| Formula | Case | Method | Remark | Segregation energy from its most stable site in bulk Rh (negative if bound) (most stable site) [eV] |
|---|---|---|---|---|
| Ni at the Σ5 (001) twist grain boundary in fcc Rh | 1.38 solute atoms per nm² | r²SCAN | this method missed its lab check | -0.15 |